ordered RbCuTe$_{0.5}$S$_{0.5}$ in Pmma | HSE06+D3 | magnetic moment 0.00 μB per atom
Ho$_{2}$ScHfRe$_{4}$Os$_{4}$ in P3m1, (10$\bar{1}$3) surface plane | DFT (r2SCAN) | surface energy σ 2.55 J/m2
Cu2BeGeSe4 in I-42m | HSE06 with spin-orbit coupling | calculated band gap E$_{g}$ 0.65 eV
Y$_{3}$CoRuAu$_{4}$Si$_{6}$ in I$\bar{4}$m2 | DFT (r2SCAN) | incompressibility 141 GPa
Sc$_{9}$Bi$_{5}$O$_{5}$ in C2/m | r²SCAN+rVV10 | ρ 6.88 g/cc | signed distance to the hull of all other phases (positive above) 45 meV/atom | atomization energy per atom 5.55 eV atom⁻¹ | DOS(E$_{F}$) 0.31 per eV per atom
Sc$_{6}$Ta$_{2}$C$_{7}$ in Fm$\bar{3}$m | DFT (r2SCAN) (remark: the magnetic order is undecided) | maximum local moment m$_{max}$ 0.03 Bohr magnetons | magnetization 0.06 T | spin polarization ratio at the Fermi energy (absolute value) 47 %
barium copper sulfur fluoride in P4/nmm | hybrid DFT (HSE06) | atomic volume 19.2 Å³ per atom
YNi$_{4}$As$_{2}$ in P4$_{2}$/mnm, (210) surface plane, spin-unpolarized | DFT (r2SCAN) | surface energy σ 1.54 J/m2
MnTi$_{2}$O$_{4}$ in Fd$\bar{3}$m, (110) surface plane | DFT (r2SCAN) | surface energy σ 1.36 J/m2
ordered Ga$_{0.5}$Al$_{0.5}$BO$_{3}$ in Cc | DFT (r2SCAN) | formation enthalpy -2.56 eV atom⁻¹
Ta8W7Au6 in C2/m, (001) surface | DFT (r2SCAN) | surface energy σ 1.12 J/m2
IrGa$_{4}$Ge in I4/mcm | a learned potential, on a structure that the potential relaxed and DFT didn't | equilibrium volume V$_{0}$ from ML force field relaxation only (no DFT relaxation) 16.84 Å³ per atom | formation energy from a machine-learning potential on its own relaxed structure without DFT relaxation -0.216 eV atom⁻¹ | machine-learned force field energy above the hull of competing phases (MLFF-optimised geometry, not optimised by DFT) 102 meV/atom
Bi$_{24}$V$_{2}$O$_{41}$ in P222 | hybrid DFT (HSE06) | calculated fundamental gap including spin–orbit effects 2.48 eV
BaAg$_{2}$GeSeS$_{3}$ in Cm | DFT (r2SCAN) | magnetic moment 0.00 μB per atom
GaGeSe in R$\bar{3}$m, temperature: 300, carriers: electrons, doping: 19 | DFT (r2SCAN) | longitudinal (P-wave) modulus fed into AMSET 52 GPa
V$_{36}$Au$_{12}$C$_{25}$ in Cm | DFT (r2SCAN) | magnetic moment 0.00 μB per atom
Hf$_{2}$TiNb$_{4}$C$_{5}$ in P$\bar{3}$m1 | DFT (r2SCAN) | calculated band gap E$_{g}$ 0.00 eV
Ca$_{2}$GaAlO$_{5}$ in Ima2 | hybrid DFT (HSE06) | formation enthalpy -2.79 eV atom⁻¹
Pd$_{3}$PtSb$_{4}$ in P2/m | DFT (r2SCAN) | G-modulus 34 GPa | E-modulus 93 GPa
La$_{5}$Ti$_{2}$O$_{12}$ in C2/m | DFT (r2SCAN) | atomic volume 15.2 Å³ per atom
Sr4Ce4O11(O2) in P1 | DFT (r2SCAN) | formation enthalpy -3.24 eV atom⁻¹
RbInO$_{2}$ in P3$_{1}$21 | r²SCAN+rVV10 | atomic volume 19.7 Å³ per atom
NiZr3Te6 in P-31m | DFT (r2SCAN) | magnetic moment 0.07 μB per atom
PdAu$_{6}$In in I4/mmm | DFT (r2SCAN) | atomic volume 17.5 Å³ per atom
Si2OSe3 in P-4n2 | hybrid DFT (HSE06) | calculated E$_{g}$ (direct) 3.15 eV
K$_{2}$Li$_{3}$MnO$_{4}$ in P4$_{2}$/nnm | r²SCAN+U | magnetic moment 0.00 μB per atom
Ca$_{3}$ScAlSiS$_{8}$ in P2$_{1}$/m, (10$\bar{1}$) surface plane | DFT (r2SCAN) | surface energy σ 0.69 J/m2
Ni$_{2}$PdGe$_{2}$ in I4/mmm | DFT (r2SCAN) | ρ 8.13 g/cc | atomization energy per atom 4.49 eV atom⁻¹ | DOS(E$_{F}$) 0.252 per eV per atom
Ti$_{6}$N$_{5}$ in C2/m, (131) surface plane | DFT (PBEsol) | surface energy σ 1.71 J/m2
Ag$_{3}$Bi$_{4}$O$_{12}$ in R$\bar{3}$ | DFT (r2SCAN) | magnetic moment 0.06 μB per atom
Sr5Ta6O20 in Cm | hybrid DFT (HSE06) | calculated E$_{g}$ (direct) 4.08 eV
Rb$_{3}$Ti$_{8}$N$_{12}$ in P2/m | DFT (r2SCAN) | atomic volume 12.8 Å³ per atom